DFT results

We ran HSE06 on the H$_\text{i}$–O$_\text{C}$ complex in 4H-carborundum (ground-state structure at each charge state q) (remark: the pair may not be bound; not checked against measurements) and found that its variation in defect formation energy with Fermi level at the top of the valence band, charge state +3, isotropic volume change of -1.5% is 28 meV, its variation in defect formation energy with Fermi level at the top of the valence band, charge state +3, isotropic volume change of +1.5% is -29 meV, its change in defect formation energy at -2% biaxial strain in the (001) plane for charge state +3, with the Fermi level at the VBM is 253 meV, its formation energy at -1% strain under [100] uniaxial stress relative to the unstrained crystal, charge state +3, energetically most favourable orientation, Fermi level at the valence band maximum is 184 meV and its formation energy at +1% strain under [100] uniaxial stress relative to the unstrained crystal, charge state +3, energetically most favourable orientation, Fermi level at the valence band maximum is 62 meV. When the Si$_\text{Hf}$–N$_\text{O}$ complex in hafnium(IV) oxide (HfO$_{2}$) (Pca2$_{1}$, No. 29) (ground-state structure at each charge state q) is calculated with HSE06 (remark: not checked against measurements), the variation in defect formation energy with Fermi level at the top of the valence band, charge state -1, isotropic volume change of -1.5% is 72 meV, the variation in defect formation energy with Fermi level at the top of the valence band, charge state -1, isotropic volume change of +1.5% is -81 meV, the change in defect formation energy at -2% biaxial strain in the (001) plane for charge state -1, with the Fermi level at the VBM is 120 meV, the change in defect formation energy at +2% biaxial strain in the (001) plane for charge state -1, with the Fermi level at the VBM is -264 meV, the formation energy change ΔE$_{form}$ at the VBM for defect charge -1 (uniaxial stress ∥ [100], -1% strain) is 36 meV and the formation energy change ΔE$_{form}$ at the VBM for defect charge -1 (uniaxial stress ∥ [100], +1% strain) is -49 meV. We ran HSE06 on the Pt$_\text{i}$ defect in diamond cubic elemental silicon (Fd$\bar{3}$m, No. 227) (ground-state structure at each charge state q) and found that its variation in defect formation energy with Fermi level at the top of the valence band, charge state +1, isotropic volume change of -1.5% is 139 meV, its variation in defect formation energy with Fermi level at the top of the valence band, charge state +1, isotropic volume change of +1.5% is -132 meV and its formation energy at +1% strain under [110] uniaxial stress relative to the unstrained crystal, charge state +1, energetically most favourable orientation, Fermi level at the valence band maximum is -37 meV. We ran HSE06 on the P$_\text{O}$ defect in β-gallium sesquioxide (C2/m, No. 12) (ground-state structure at each charge state q) (remark: not checked against measurements) and found that its variation in defect formation energy with Fermi level at the top of the valence band, charge state -1, isotropic volume change of -1.5% is 258 meV, its variation in defect formation energy with Fermi level at the top of the valence band, charge state -1, isotropic volume change of +1.5% is -252 meV, its change in defect formation energy at -2% biaxial strain in the (001) plane for charge state -1, with the Fermi level at the VBM is 236 meV, its change in defect formation energy at +2% biaxial strain in the (001) plane for charge state -1, with the Fermi level at the VBM is -359 meV, its formation energy change ΔE$_{form}$ at the VBM for defect charge -1 (uniaxial stress ∥ [100], -1% strain) is -3 meV and its formation energy change ΔE$_{form}$ at the VBM for defect charge -1 (uniaxial stress ∥ [100], +1% strain) is 2 meV. When Re on Ti's site in C54 TiSi2 (Fddd) is calculated with PBEsol (remark: not checked against measurements), the change in defect formation energy at -1.5% volumetric strain under hydrostatic deformation is -73 meV, the change in defect formation energy at +1.5% volumetric strain under hydrostatic deformation is 73 meV, the ΔE$_{f}$ at -2% biaxial strain in the (001) plane is -180 meV, the ΔE$_{f}$ at +2% biaxial strain in the (001) plane is 148 meV, the ΔE^f (σ ∥ [100], ε = -1%) is -39 meV and the ΔE^f (σ ∥ [100], ε = +1%) is 37 meV. When Si on Al's site next to interstitial N in wurtzite AlN (P63mc) (in its lowest form at each charge) is calculated with HSE06 (remark: the pair may not be bound; not checked against measurements), the variation in defect formation energy with Fermi level at the top of the valence band, charge state +2, isotropic volume change of -1.5% is 185 meV, the variation in defect formation energy with Fermi level at the top of the valence band, charge state +2, isotropic volume change of +1.5% is -178 meV, the change in defect formation energy at -2% biaxial strain in the (001) plane for charge state +2, with the Fermi level at the VBM is 109 meV, the change in defect formation energy at +2% biaxial strain in the (001) plane for charge state +2, with the Fermi level at the VBM is -84 meV, the formation energy at -1% strain under [100] uniaxial stress relative to the unstrained crystal, charge state +2, energetically most favourable orientation, Fermi level at the valence band maximum is -60 meV and the formation energy at +1% strain under [100] uniaxial stress relative to the unstrained crystal, charge state +2, energetically most favourable orientation, Fermi level at the valence band maximum is -45 meV. When the As$_\text{In}$ defect in cubic diindium trioxide (ground-state structure at each charge state q) is calculated with HSE06 (remark: not checked against measurements), the variation in defect formation energy with Fermi level at the top of the valence band, charge state +2, isotropic volume change of -1.5% is -145 meV, the variation in defect formation energy with Fermi level at the top of the valence band, charge state +2, isotropic volume change of +1.5% is 134 meV, the E$_{f}$(ε) − E$_{f}$(0) for charge state q = +2 with E$_{F}$ at the VBM, biaxial strain ε = -2% in the (001) plane, most favorable orientation is -129 meV, the E$_{f}$(ε) − E$_{f}$(0) for charge state q = +2 with E$_{F}$ at the VBM, biaxial strain ε = +2% in the (001) plane, most favorable orientation is 236 meV, the formation energy at -1% strain under [110] uniaxial stress relative to the unstrained crystal, charge state +2, energetically most favourable orientation, Fermi level at the valence band maximum is -54 meV and the formation energy at +1% strain under [110] uniaxial stress relative to the unstrained crystal, charge state +2, energetically most favourable orientation, Fermi level at the valence band maximum is 4 meV. When Zr on Y's site in cubic Y2O3 (Ia-3) (in its lowest form at each charge) is calculated with HSE06 (remark: the supercell may bias an open shell's anisotropy; not checked against measurements), the ΔE^f (q = 0, hydrostatic, ΔV/V$_{0}$ = -1.5%) is -69 meV, the ΔE^f (q = 0, hydrostatic, ΔV/V$_{0}$ = +1.5%) is 67 meV, the change in defect formation energy at -2% biaxial strain in the (001) plane, most favorable orientation, charge state 0 is -86 meV, the change in defect formation energy at +2% biaxial strain in the (001) plane, most favorable orientation, charge state 0 is 98 meV, the ΔE$_{form}$ (-1% strain, uniaxial stress ∥ [110], q = 0, most stable orientation) is -31 meV and the ΔE$_{form}$ (+1% strain, uniaxial stress ∥ [110], q = 0, most stable orientation) is 8 meV. We ran HSE06 on the V$_\text{C}$ defect in carbon (C) (Fd$\bar{3}$m, No. 227) (ground-state structure at each charge state q) and found that its variation in defect formation energy with Fermi level at the top of the valence band, charge state +1, isotropic volume change of -1.5% is 24 meV, its variation in defect formation energy with Fermi level at the top of the valence band, charge state +1, isotropic volume change of +1.5% is -35 meV, its E$_{f}$(ε) − E$_{f}$(0) for charge state q = +1 with E$_{F}$ at the VBM, biaxial strain ε = -2% in the (001) plane, most favorable orientation is 28 meV, its E$_{f}$(ε) − E$_{f}$(0) for charge state q = +1 with E$_{F}$ at the VBM, biaxial strain ε = +2% in the (001) plane, most favorable orientation is 44 meV, its formation energy at -1% strain under [110] uniaxial stress relative to the unstrained crystal, charge state +1, energetically most favourable orientation, Fermi level at the valence band maximum is 35 meV and its formation energy at +1% strain under [110] uniaxial stress relative to the unstrained crystal, charge state +1, energetically most favourable orientation, Fermi level at the valence band maximum is -19 meV. We ran HSE06 on the Au$_\text{Hf}$ defect in hafnium zirconate (HfZrO$_{4}$) (Pc, No. 7) (alloy with ordered site occupancies, energetically preferred defect structure taken separately for each charge) (remark: the supercell may bias an open shell's anisotropy; not checked against measurements) and found that its ΔE^f (q = 0, hydrostatic, ΔV/V$_{0}$ = -1.5%) is 26 meV, its ΔE^f (q = 0, hydrostatic, ΔV/V$_{0}$ = +1.5%) is -29 meV, its formation enthalpy change of the defect in charge state 0 with -2% equibiaxial strain in the (001) plane is -56 meV, its formation enthalpy change of the defect in charge state 0 with +2% equibiaxial strain in the (001) plane is 8 meV, its ΔE^f (q = 0, σ ∥ [100], ε = -1%) is 16 meV and its ΔE^f (q = 0, σ ∥ [100], ε = +1%) is -19 meV. We ran RPBE on vanadium (V, which isn't a vacancy) on Co's site in hcp Co (P63/mmc) (remark: this method missed its lab check) and found that its change in defect formation energy at -1.5% volumetric strain under hydrostatic deformation is 19 meV, its change in defect formation energy at +1.5% volumetric strain under hydrostatic deformation is -20 meV, its ΔE$_{f}$ at -2% biaxial strain in the (001) plane is 55 meV, its ΔE$_{f}$ at +2% biaxial strain in the (001) plane is -65 meV, its ΔE^f (σ ∥ [100], ε = -1%) is 8 meV and its ΔE^f (σ ∥ [100], ε = +1%) is -8 meV. When the N$_\text{O}$–N$_\text{O}$ complex in wurtzite zinc monoxide (P6$_{3}$mc, No. 186) (ground-state structure at each charge state q) is calculated with HSE06 (remark: the pair may not be bound; not checked against measurements), the variation in defect formation energy with Fermi level at the top of the valence band, charge state -2, isotropic volume change of -1.5% is 32 meV, the variation in defect formation energy with Fermi level at the top of the valence band, charge state -2, isotropic volume change of +1.5% is -36 meV, the change in defect formation energy at -2% biaxial strain in the (001) plane for charge state -2, with the Fermi level at the VBM is 10 meV, the change in defect formation energy at +2% biaxial strain in the (001) plane for charge state -2, with the Fermi level at the VBM is -31 meV, the formation energy at -1% strain under [100] uniaxial stress relative to the unstrained crystal, charge state -2, energetically most favourable orientation, Fermi level at the valence band maximum is -35 meV and the formation energy at +1% strain under [100] uniaxial stress relative to the unstrained crystal, charge state -2, energetically most favourable orientation, Fermi level at the valence band maximum is -42 meV. When F on O's site in Si2N2O (Cmc21) (in its lowest form at each charge) is calculated with HSE06 (remark: not checked against measurements), the variation in defect formation energy with Fermi level at the top of the valence band, charge state -1, isotropic volume change of -1.5% is -40 meV, the variation in defect formation energy with Fermi level at the top of the valence band, charge state -1, isotropic volume change of +1.5% is 58 meV, the change in defect formation energy at -2% biaxial strain in the (001) plane for charge state -1, with the Fermi level at the VBM is -183 meV, the change in defect formation energy at +2% biaxial strain in the (001) plane for charge state -1, with the Fermi level at the VBM is 256 meV, the formation energy change ΔE$_{form}$ at the VBM for defect charge -1 (uniaxial stress ∥ [100], -1% strain) is -86 meV and the formation energy change ΔE$_{form}$ at the VBM for defect charge -1 (uniaxial stress ∥ [100], +1% strain) is 77 meV. We ran HSE06 on the H$_\text{i}$–B$_\text{Si}$ complex in quartz (silicon(IV) oxide) (P3$_{2}$21, No. 154) (ground-state structure at each charge state q) (remark: the supercell may bias an open shell's anisotropy; not checked against measurements) and found that its variation in defect formation energy with Fermi level at the top of the valence band, charge state +1, isotropic volume change of -1.5% is -45 meV, its variation in defect formation energy with Fermi level at the top of the valence band, charge state +1, isotropic volume change of +1.5% is 49 meV, its change in defect formation energy at -2% biaxial strain in the (001) plane for charge state +1, with the Fermi level at the VBM is -95 meV, its formation energy at -1% strain under [100] uniaxial stress relative to the unstrained crystal, charge state +1, energetically most favourable orientation, Fermi level at the valence band maximum is -27 meV and its formation energy at +1% strain under [100] uniaxial stress relative to the unstrained crystal, charge state +1, energetically most favourable orientation, Fermi level at the valence band maximum is 31 meV. When the V$_\text{P}$–V$_\text{In}$ complex in cubic indium monophosphide (F$\bar{4}$3m, No. 216) (ground-state structure at each charge state q) is calculated with HSE06, the variation in defect formation energy with Fermi level at the top of the valence band, charge state +1, isotropic volume change of -1.5% is 25 meV, the variation in defect formation energy with Fermi level at the top of the valence band, charge state +1, isotropic volume change of +1.5% is -52 meV, the E$_{f}$(ε) − E$_{f}$(0) for charge state q = +1 with E$_{F}$ at the VBM, biaxial strain ε = -2% in the (001) plane, most favorable orientation is 4 meV, the E$_{f}$(ε) − E$_{f}$(0) for charge state q = +1 with E$_{F}$ at the VBM, biaxial strain ε = +2% in the (001) plane, most favorable orientation is -23 meV, the formation energy at -1% strain under [110] uniaxial stress relative to the unstrained crystal, charge state +1, energetically most favourable orientation, Fermi level at the valence band maximum is 41 meV and the formation energy at +1% strain under [110] uniaxial stress relative to the unstrained crystal, charge state +1, energetically most favourable orientation, Fermi level at the valence band maximum is -14 meV. We ran PBEsol on the Hf$_\text{Mo}$ defect in body-centered cubic molybdenum (remark: this method missed its lab check) and found that its change in defect formation energy at -1.5% volumetric strain under hydrostatic deformation is 102 meV, its change in defect formation energy at +1.5% volumetric strain under hydrostatic deformation is -103 meV, its ΔE$_{f}$ at -2% biaxial strain in the (110) plane is 152 meV, its ΔE$_{f}$ at +2% biaxial strain in the (110) plane is -146 meV, its ΔE^f (σ ∥ [100], ε = -1%) is 34 meV and its ΔE^f (σ ∥ [100], ε = +1%) is -33 meV. We ran PBEsol on the W$_\text{Sc}$ defect in L12 scandium trialuminide (remark: not checked against measurements) and found that its change in defect formation energy at -1.5% volumetric strain under hydrostatic deformation is -87 meV, its change in defect formation energy at +1.5% volumetric strain under hydrostatic deformation is 85 meV, its ΔE$_{f}$ at -2% biaxial strain in the (001) plane is -207 meV, its ΔE$_{f}$ at +2% biaxial strain in the (001) plane is 152 meV, its ΔE^f (σ ∥ [100], ε = -1%) is -41 meV and its ΔE^f (σ ∥ [100], ε = +1%) is 32 meV. When the Rh$_\text{Ni}$ defect in nickel (Ni) (Fm$\bar{3}$m, No. 225) is calculated with RPBE (remark: this method missed its lab check), the change in defect formation energy at -1.5% volumetric strain under hydrostatic deformation is 70 meV, the change in defect formation energy at +1.5% volumetric strain under hydrostatic deformation is -66 meV, the ΔE$_{f}$ at -2% biaxial strain in the (111) plane is 148 meV, the ΔE$_{f}$ at +2% biaxial strain in the (111) plane is -112 meV, the ΔE^f (σ ∥ [100], ε = -1%) is 14 meV and the ΔE^f (σ ∥ [100], ε = +1%) is -12 meV. When the P$_\text{O}$ defect in rock-salt magnesium monoxide (ground-state structure at each charge state q) is calculated with HSE06 (remark: the supercell may bias an open shell's anisotropy; not checked against measurements), the ΔE^f (q = 0, hydrostatic, ΔV/V$_{0}$ = -1.5%) is 327 meV, the ΔE^f (q = 0, hydrostatic, ΔV/V$_{0}$ = +1.5%) is -319 meV, the change in defect formation energy at -2% biaxial strain in the (001) plane, most favorable orientation, charge state 0 is 634 meV, the change in defect formation energy at +2% biaxial strain in the (001) plane, most favorable orientation, charge state 0 is -538 meV, the ΔE$_{form}$ (-1% strain, uniaxial stress ∥ [110], q = 0, most stable orientation) is 106 meV and the ΔE$_{form}$ (+1% strain, uniaxial stress ∥ [110], q = 0, most stable orientation) is -170 meV. When Pd on Al's site in α-Al2O3 (R-3c) (in its lowest form at each charge) is calculated with HSE06 (remark: the supercell may bias an open shell's anisotropy; not checked against measurements), the ΔE^f (q = 0, hydrostatic, ΔV/V$_{0}$ = -1.5%) is 179 meV, the ΔE^f (q = 0, hydrostatic, ΔV/V$_{0}$ = +1.5%) is -172 meV, the formation enthalpy change of the defect in charge state 0 with -2% equibiaxial strain in the (001) plane is 373 meV, the formation enthalpy change of the defect in charge state 0 with +2% equibiaxial strain in the (001) plane is -375 meV, the ΔE$_{form}$ (-1% strain, uniaxial stress ∥ [100], q = 0, most stable orientation) is 38 meV and the ΔE$_{form}$ (+1% strain, uniaxial stress ∥ [100], q = 0, most stable orientation) is -96 meV. When the Re$_\text{Al}$ defect in B2 nickel monoaluminide (Pm$\bar{3}$m, No. 221) is calculated with PBEsol (remark: not checked against measurements), the change in defect formation energy at -1.5% volumetric strain under hydrostatic deformation is 52 meV, the change in defect formation energy at +1.5% volumetric strain under hydrostatic deformation is -46 meV, the ΔE$_{f}$ at -2% biaxial strain in the (001) plane is 7 meV, the ΔE$_{f}$ at +2% biaxial strain in the (001) plane is -79 meV, the ΔE^f (σ ∥ [100], ε = -1%) is 4 meV and the ΔE^f (σ ∥ [100], ε = +1%) is -10 meV. When P on Si's site next to P on Si's site in beta-Si3N4 (P63/m) (in its lowest form at each charge) is calculated with HSE06 (remark: not checked against measurements), the ΔE^f (q = 0, hydrostatic, ΔV/V$_{0}$ = -1.5%) is -43 meV, the ΔE^f (q = 0, hydrostatic, ΔV/V$_{0}$ = +1.5%) is 30 meV, the formation enthalpy change of the defect in charge state 0 with -2% equibiaxial strain in the (001) plane is 124 meV, the formation enthalpy change of the defect in charge state 0 with +2% equibiaxial strain in the (001) plane is -226 meV, the ΔE$_{form}$ (-1% strain, uniaxial stress ∥ [100], q = 0, most stable orientation) is -17 meV and the ΔE$_{form}$ (+1% strain, uniaxial stress ∥ [100], q = 0, most stable orientation) is -45 meV. When Rh on Ru's site in B2 RuAl (Pm-3m) is calculated with PBEsol (remark: not checked against measurements), the change in defect formation energy at -1.5% volumetric strain under hydrostatic deformation is -5 meV, the change in defect formation energy at +1.5% volumetric strain under hydrostatic deformation is 5 meV, the ΔE$_{f}$ at -2% biaxial strain in the (001) plane is -2 meV, the ΔE$_{f}$ at +2% biaxial strain in the (001) plane is 13 meV, the ΔE^f (σ ∥ [100], ε = -1%) is 0 meV and the ΔE^f (σ ∥ [100], ε = +1%) is 2 meV. When the B$_\text{Ga}$ defect in alpha-gallium mononitride (ground-state structure at each charge state q) is calculated with HSE06 (remark: not checked against measurements), the ΔE^f (q = 0, hydrostatic, ΔV/V$_{0}$ = -1.5%) is -256 meV, the ΔE^f (q = 0, hydrostatic, ΔV/V$_{0}$ = +1.5%) is 246 meV, the formation enthalpy change of the defect in charge state 0 with -2% equibiaxial strain in the (001) plane is -543 meV, the formation enthalpy change of the defect in charge state 0 with +2% equibiaxial strain in the (001) plane is 489 meV, the ΔE^f (q = 0, σ ∥ [100], ε = -1%) is -88 meV and the ΔE^f (q = 0, σ ∥ [100], ε = +1%) is 87 meV.